Calculations on a Zn atom (bonded to 4 O at 1.93 to 2.09 Å) in a-InZnO (In:Zn = 1:5) (defect-free, quenched sample 4) with r²SCAN with semicore states (remark: such values missed their lab check; a learned potential made the glass) yield a ⁶⁷Zn quadrupolar coupling constant C_Q of -25.7 MHz.
With RPBE on r²SCAN geometries, we obtain for the O PKA in InGaZnO₄ (IGZO) (layered, Ga/Zn-ordered structure, axes b < a < c, bonded to 3 In and 1 Zn, 182-atom cell at 0 K, kicked about 3° off [010], 43° from pointing at a bonded neighbour, on a line that passes 0.2 Å from the O atom 3.3 Å ahead, one trajectory after a recoil of 14.3 eV) (remark: not checked against measurements; may depend on the k-points and the cell's size) a total formation energy of the relaxed residual defects of 5.78 eV.
Calculations on Mg replacing Si at a (011) twin boundary in NiSi (MnP-type) (1.51 solute atoms per nm²) with RPBE (remark: not checked against measurements; the solute's site lies off the boundary plane) yield a segregation energy relative to the equivalent site in bulk NiSi (negative if bound), most stable site of 0.08 eV.
Calculations on a Mo_{Sn} center in tetragonal rutile tin dioxide (net spin 1 μB at charge +1 and 2 μB at charge 0) with HISS (remark: such values missed their lab check) yield an E_rel (q = +1, from the q = 0 geometry) of 0.96 eV, a Huang–Rhys S of the final charge state +1 after a vertical transition at the geometry of charge state 0 of 14, an effective phonon energy ħΩ in charge state +1, along the +1/0 configuration coordinate of 67 meV, an E_rel (q = 0, from the q = +1 geometry) of 0.94 eV, a Huang–Rhys S of the final charge state 0 after a vertical transition at the geometry of charge state +1 of 14 and an effective phonon energy ħΩ in charge state 0, along the +1/0 configuration coordinate of 64 meV.
With r²SCAN on HSE06 geometries, we obtain for Lu_{Hf}-Ti_{Hf} in monoclinic hafnium oxide (#14) (charge +2, spin 3/2, about C1 symmetry, nucleus: O with 3 Hf at 2.03 to 2.19 Å, 4.03 Å from the atom with the most spin) a C_Q(¹⁷O) of -1.61 MHz and a Voronoi atomic spin population ρ of 0.111 electrons.
With rev-vdW-DF2, we obtain for the band of the Si-N stretch of NH2 bonded to Hf and Si (the lower in wavenumber of 2 such; 2 modes per cell) at the reacting site before the step N-HfCl2(NH2)* + NH3 → N-HfCl(NH2)2* + HCl (earlier: HfCl4 binds at N-H and loses Cl as HCl, then NH3 replaces the grafted group's Cl with NH2, releasing HCl) on (0001)-oriented β-Si₃N₄ with 6.0 NH₂ and 6.0 NH surface species per nm² (1.5 nm² cell) (remark: such values missed their lab check in r2SCAN+rVV10; less sure, as it couples to atoms that were held) a mean harmonic wavenumber weighted by IR intensity of 748 cm-1.
Calculations on an Al atom (bonded to 1 H at 1.61 Å and 4 O at 1.83 to 1.99 Å; bonded to the added H; 4.7 Å into the amorphous Al2O3 from the interface at the Ga face (0001) of GaN) at interstitial H (charge -1; 4.2 Å into the amorphous Al2O3 from the interface at the Ga face (0001) of GaN) in a stack of Al₂O₃/GaN(0001) interface with PBEsol ΔSCF on HSE06 geometries (remark: atoms' shifts narrowly missed their lab check; one small model of the interface; the glass has partly ordered; the frozen core made Al's shifts 12% off in test molecules) yield a defect-induced shift in the Al 2p binding energy of the same atom of -1.35 eV, an initial-state contribution to the Al 2p core-level shift relative to the same atom without the defect of -1.14 eV and a screening part of the defect-induced Al 2p core-level shift (same atom, with vs. without the defect) of -0.21 eV.
With rev-vdW-DF2, we obtain for Ni(CO)₃(ads) → Ni(CO)₂(ads) + CO(ads) on NiAl(100) with Al termination a transition-state Ni–C bond length for the bond being broken of 2.12 Å, a magnitude of the imaginary frequency at the transition state in the rigid-slab approximation of 88 cm-1, a net Bader charge of the adsorbate at the transition state of -1.77 e and a change in forward activation energy on including zero-point energy of -0.01 eV.